Calculated properties

According to vdW-DF-C09, Ca$_{4}$Zr$_{3}$O$_{10}$ (space group #139) has an atomic volume of 13.9 A^3/atom.